compound, space group, functional, bulk modulus B [GPa]
CoNi₂Sb, P4/mmm, DFT-HSE06, 202
lithium selenate, P4₁22, MACE-MPA-0+D3(BJ) (machine-learned potential), 87